DFT results

Task: estimate the DFT-r2SCAN result for 3c-Fe7Se8.
Answer: formation enthalpy -0.32 eV/atom
As measured, Fe7Se8 (α) has a formation enthalpy of -463.5 kJ/mol (298.15 K, direct synthesis calorimetry).

Q: What does r²SCAN+rVV10 give for C13H17NO3 in P-1?
A: The effective electron mass at 23° to the [110] direction is 3.1 m₀, the effective electron mass at 8° to the [101] direction is 4.7 m₀ and the effective electron mass at 15° to the [1−1−1] direction is 6.3 m₀.